Task: estimate the PET-MAD-S 1.6 (machine-learned potential) result for Ti₆IrCu (I4/mmm, #139).
Answer: elastic constant C44 88.94 GPa, Poisson's ratio (Hill average) 0.317, longitudinal speed of sound in a polycrystal 5.096 km/s, transverse speed of sound in a polycrystal 2.638 km/s and elastic Debye temperature 350.1 K

Task: estimate the MACE-MPA-0 (machine-learned potential) result for Fe₆Co₂PdNi (P4mm, #99).
Answer: elastic constant C44 119.1 GPa, Poisson's ratio (Hill average) 0.326, longitudinal speed of sound in a polycrystal 5.828 km/s, transverse speed of sound in a polycrystal 2.962 km/s and elastic Debye temperature 429.0 K

Q: What does PET-OMat-S (machine-learned potential) give for NbCr6Ge6 (P6/mmm)?
A: The elastic constant C44 is 100.5 GPa, the Poisson's ratio (Hill average) is 0.252, the longitudinal speed of sound in a polycrystal is 6.199 km/s, the transverse speed of sound in a polycrystal is 3.569 km/s and the elastic Debye temperature is 491.4 K.

Task: estimate the PET-OMat-S (machine-learned potential) result for InAl₅PSb₅ (P3m1, #156).
Answer: elastic constant C44 23.41 GPa, Poisson's ratio (Hill average) 0.273, Vickers hardness (empirical estimate) 3.964 GPa, longitudinal speed of sound in a polycrystal 4.486 km/s, transverse speed of sound in a polycrystal 2.508 km/s and elastic Debye temperature 269.0 K

Q: What does MACE-MPA-0 (machine-learned potential) give for Ta₃Ir₄Ti (P4/mmm, #123)?
A: The elastic constant C44 is 94.89 GPa, the Poisson's ratio (Hill average) is 0.332, the longitudinal speed of sound in a polycrystal is 4.762 km/s, the transverse speed of sound in a polycrystal is 2.388 km/s and the elastic Debye temperature is 317.9 K.

Q: What does SevenNet-0 (machine-learned potential) give for RbTlSc₂Se₄ (P-6m2, #187) (lattice fixed to that of RbTlSc₂S₄)?
A: The elastic constant C44 is 33.04 GPa, the Poisson's ratio (Hill average) is 0.348, the longitudinal speed of sound in a polycrystal is 4.196 km/s, the transverse speed of sound in a polycrystal is 2.028 km/s and the elastic Debye temperature is 234.4 K.

Task: estimate the PET-OMat-S (machine-learned potential) result for CuCoSn₄ (I422, #97).
Answer: elastic constant C44 28.19 GPa, Poisson's ratio (Hill average) 0.287, longitudinal speed of sound in a polycrystal 3.714 km/s, transverse speed of sound in a polycrystal 2.031 km/s and elastic Debye temperature 248.9 K

Q: What does PET-OMat-S (machine-learned potential) give for Ti4Pt5Al (P4/mmm)?
A: The elastic constant C44 is 98.15 GPa, the Poisson's ratio (Hill average) is 0.308, the longitudinal speed of sound in a polycrystal is 4.767 km/s, the transverse speed of sound in a polycrystal is 2.509 km/s and the elastic Debye temperature is 336.2 K.

Task: estimate the GFN1-xTB (tight binding) result for RhCu7 (P-6m2).
Answer: elastic constant C44 5.63 GPa, Poisson's ratio (Hill average) 0.413, longitudinal speed of sound in a polycrystal 3.669 km/s, transverse speed of sound in a polycrystal 1.410 km/s and elastic Debye temperature 192.7 K

Q: What does HSE06 give for TaNbWMo (F-43m, #216)?
A: The elastic constant C44 is 43.35 GPa, the Poisson's ratio (Hill average) is 0.384, the longitudinal speed of sound in a polycrystal is 4.922 km/s, the transverse speed of sound in a polycrystal is 2.136 km/s and the elastic Debye temperature is 281.7 K.

Q: What does r2SCAN give for ZnIrF₆ (R-3, #148)?
A: The elastic constant C44 is 39.66 GPa, the largest spin moment on one atom is 0.602 μB, the Poisson's ratio (Hill average) is 0.242, the longitudinal speed of sound in a polycrystal is 3.374 km/s, the transverse speed of sound in a polycrystal is 1.969 km/s and the elastic Debye temperature is 280.7 K.

Task: estimate the r2SCAN+rVV10 result for Hf₂MnFeIr₂Al₂ (P-4m2, #115) (remark: doubtful).
Answer: elastic constant C44 111.3 GPa, orbital moment of the most magnetic element 0.011 μB, Poisson's ratio (Hill average) 0.334, longitudinal speed of sound in a polycrystal 4.639 km/s, transverse speed of sound in a polycrystal 2.317 km/s and elastic Debye temperature 312.4 K